First-principles data

tricopper germanide(100) surface (space group I4/mmm, #139), 14.7 Å thick / r²SCAN / work function φ 4.69 eV [measured: Cu3Ge (ε1, orthorhombic, Pmmn): work function = 4.47 eV (film, epitaxial on c-plane sapphire, average, calibrated against HOPG, KPFM)]